DFT results

Task: estimate the r2SCAN+rVV10 result for CdKNaTe₂ (I4̄m2).
Answer: conduction-band effective mass 0.19 m_0

Task: estimate the r2SCAN+rVV10 result for Fr2LiAmBr6 (Fm-3m).
Answer: cell volume per atom 34.4 Å³/atom

Q: What does DFT (r2SCAN) give for IrLa₂Pt₃Si₄ (P4̄m2)?
A: The average Bader volume per La atom is 19.7 Å3, the average Bader volume per Ir atom is 22.0 Å3, the average Bader volume per Pt atom is 23.2 Å3 and the average Bader volume per Si atom is 12.2 Å3.

Q: What does r2SCAN+rVV10 give for VHSe2 (R3m)?
A: The shortest V–H bond length is 1.87 Å, the shortest H–Se bond length is 2.51 Å and the shortest V–Se bond length is 2.51 Å.